First-principles data

According to DD-r²SCAN, a H interstitial defect neighboring N at the O position in monoclinic HfO$_{2}$ (on the O site with 3 Hf neighbours at a mean 2.08 Å, net spin 1 μB at charge +1 and 0 μB at charge 0) (remark: one charge is never the lowest (negative U); such values missed their lab check) has a vertical emission energy for radiative electron capture at charge state +1 of 3.48 eV and a vertical electron photoionization energy of the defect in charge state 0 of 6.15 eV.